Hole transport in rhombohedral ordered Ga0.5Al0.5P (space group R3m, rhombohedral) was studied in HSE06 with spin–orbit coupling, where its Seebeck coefficient at 600 K (doping 1e+18 per cm³) equals 646 μV/K, its Seebeck coefficient at 600 K (doping 1e+19 per cm³) equals 449 μV/K, its Seebeck coefficient at 600 K (doping 1e+20 per cm³) equals 258 μV/K and its Seebeck coefficient at 600 K (doping 1e+21 per cm³) equals 96 μV/K. Within r²SCAN with spin–orbit coupling, holes in BaBAsO5 (space group P3121) is found to have a Seebeck coefficient at 600 K (doping 1e+18 per cm³) of 726 μV/K, a Seebeck coefficient at 600 K (doping 1e+19 per cm³) of 527 μV/K, a Seebeck coefficient at 600 K (doping 1e+20 per cm³) of 328 μV/K and a Seebeck coefficient at 600 K (doping 1e+21 per cm³) of 119 μV/K.